First-principles data

r2SCAN meta-GGA gives PtCu₅ (C2/m) (+1% [001] uniaxial strain) a density of electronic states g(E) within roughly 0.2 eV on either side of the Fermi level of 0.297 states/eV per atom, an energy difference ΔE with respect to the unstrained lattice of 0.422 meV atom⁻¹ and a uniaxial stress (+ tensile, − compressive) of 1.183 GPa.
DFT (PBEsol) gives LaGa2 (P6/mmm) (on the lattice of YGa2) a density of electronic states g(E) within roughly 0.2 eV on either side of the Fermi level of 0.637 states/eV per atom, a mean carrier speed at the Fermi energy of 4.235 10⁵ m/s, a C11 of 235.6 GPa, a C12 of 67.91 GPa, a C13 of 93.08 GPa and a C44 of 89.04 GPa.
r2SCAN+rVV10 gives YTaSe₄ (P6̄m2) a density of electronic states g(E) within roughly 0.2 eV on either side of the Fermi level of 1.065 states/eV per atom.
r2SCAN meta-GGA gives AgCu₂Sb (F4̄3m) a density of electronic states g(E) within roughly 0.2 eV on either side of the Fermi level of 0.287 states/eV per atom and a mean carrier speed at the Fermi energy of 6.446 10⁵ m/s.
PBE+D3(BJ) gives VSnSe4 (P-3m1) (+2.4% shear strain between [1-100] and [0001]) a density of electronic states g(E) within roughly 0.2 eV on either side of the Fermi level of 0.441 states/eV per atom, a spin polarisation in the vicinity of the Fermi level of 69.71 %, a largest on-site spin moment of 1.330 μ_B, an energy difference ΔE with respect to the unstrained lattice of 0.464 meV atom⁻¹ and a shear stress of 0.265 GPa.
r2SCAN meta-GGA predicts that L21 Ni₂MgSn has a density of electronic states g(E) within roughly 0.2 eV on either side of the Fermi level of 0.474 states/eV per atom and a mean carrier speed at the Fermi energy of 6.767 10⁵ m/s.
revPBE gives Ni2In-type dicobalt germanide a density of electronic states g(E) within roughly 0.2 eV on either side of the Fermi level of 1.139 states/eV per atom.
SCAN gives CdZr₂NiIn (Cmmm) a density of electronic states g(E) within roughly 0.2 eV on either side of the Fermi level of 0.543 states/eV per atom.
WC gives Ni₄MnAg₃ (I4/mmm) a density of electronic states g(E) within roughly 0.2 eV on either side of the Fermi level of 0.988 states/eV per atom, a spin polarisation in the vicinity of the Fermi level of -54.80 % and a largest on-site spin moment of 3.610 μ_B.
DFT-LDA predicts that Co₃PdFe₃ (R3) has a density of electronic states g(E) within roughly 0.2 eV on either side of the Fermi level of 0.984 states/eV per atom, a spin polarisation in the vicinity of the Fermi level of -47.38 % and a largest on-site spin moment of 2.497 μ_B.
MS2 predicts that AuCuIn₂ (P3̄m1) has a density of electronic states g(E) within roughly 0.2 eV on either side of the Fermi level of 0.455 states/eV per atom and a mean carrier speed at the Fermi energy of 9.715 10⁵ m/s.
rev-vdW-DF2 predicts that tungsten monocarbide (WC) (R3m) (-2.4% isotropic strain within the (0001) plane) has a density of electronic states g(E) within roughly 0.2 eV on either side of the Fermi level of 0.377 states/eV per atom, a mean carrier speed at the Fermi energy of 4.561 10⁵ m/s, an energy difference ΔE with respect to the unstrained lattice of 27.60 meV atom⁻¹ and a mean in-plane stress σ∥ (positive = tensile) of -18.45 GPa.
DFT (PBEsol) gives Ti₂TaNb₂N₅ (C2/m) (+2% isotropic strain within the (010) plane) a density of electronic states g(E) within roughly 0.2 eV on either side of the Fermi level of 0.420 states/eV per atom, an energy difference ΔE with respect to the unstrained lattice of 13.83 meV atom⁻¹ and a mean in-plane stress σ∥ (positive = tensile) of 10.83 GPa.
rev-vdW-DF2 gives tin monocarbide (SnC) (P3m1) a density of electronic states g(E) within roughly 0.2 eV on either side of the Fermi level of 0.230 states/eV per atom.
LDA+SOC gives AgZn (P4/mmm) (under +4.5% shear between [110] and [001]) a density of electronic states g(E) within roughly 0.2 eV on either side of the Fermi level of 0.243 states/eV per atom and a mean carrier speed at the Fermi energy of 14.32 10⁵ m/s.
rev-vdW-DF2 predicts that CrPCl (P6̄m2) has a density of electronic states g(E) within roughly 0.2 eV on either side of the Fermi level of 0.732 states/eV per atom, a spin polarisation in the vicinity of the Fermi level of 73.20 % and a largest on-site spin moment of 3.666 μ_B.
DFT (PBEsol) gives HfTi₄N₅ (Immm) (pressure: 16 GPa) a density of electronic states g(E) within roughly 0.2 eV on either side of the Fermi level of 0.380 states/eV per atom.
DFT (PBEsol) gives SrCaTa₂O₆ (Imm2) a density of electronic states g(E) within roughly 0.2 eV on either side of the Fermi level of 0.272 states/eV per atom.
PBEsol+D3(BJ) gives InGaNAs (Pmm2) a density of electronic states g(E) within roughly 0.2 eV on either side of the Fermi level of 0.245 states/eV per atom and a mean carrier speed at the Fermi energy of 5.216 10⁵ m/s.
LAK predicts that CoNiGeSi (Pmm2) (-3% isotropic strain within the (100) plane) (remark: doubtful: the average over energy may be far from the value at the Fermi level itself, and can even change the other way) has a density of electronic states g(E) within roughly 0.2 eV on either side of the Fermi level of 0.536 states/eV per atom.
DFT-LDA predicts that LaCoAsO (P4/nmm) (pressure: 4 GPa) has a density of electronic states g(E) within roughly 0.2 eV on either side of the Fermi level of 0.401 states/eV per atom, a spin polarisation in the vicinity of the Fermi level of 13.04 % and a largest on-site spin moment of 0.468 μ_B.
DFT (PBE) gives MgRuP₂ (R3m) (pressure: 3 GPa) a density of electronic states g(E) within roughly 0.2 eV on either side of the Fermi level of 0.841 states/eV per atom and a mean carrier speed at the Fermi energy of 3.472 10⁵ m/s.
LDA (VWN) gives NiO (Fm-3m) (+2.4% biaxial strain in the (001) plane, other dimensions held) (remark: not the ground state; doubtful) a density of electronic states g(E) within roughly 0.2 eV on either side of the Fermi level of 1.115 states/eV per atom, a mean carrier speed at the Fermi energy of 3.434 10⁵ m/s and a largest on-site spin moment of 0.627 μ_B. In the lab, unstrained NiO (Fm-3m) shows an ordered moment of 1.93 μB (for Ni).
vdW-DF2 predicts that PtSeTe (P3m1) (remark: doubtful: it relaxed to a cell whose proportions differ from the given one's by over 8%) has a density of electronic states g(E) within roughly 0.2 eV on either side of the Fermi level of 0.311 states/eV per atom and a mean carrier speed at the Fermi energy of 4.036 10⁵ m/s.